Lu2Sc2ReNi3 (Pn-3m) | r2SCAN | energy of formation: -0.28 eV per atom
BeCu4Ti (Cmc2_1, No. 36) | r2SCAN | energy of formation: -0.10 eV per atom
AgK3O2 (R-3c, No. 167) | r²SCAN+rVV10 | energy of formation: -1.06 eV per atom
KLaFeO4 (P4/nmm) | r²SCAN+U | energy of formation: -2.37 eV per atom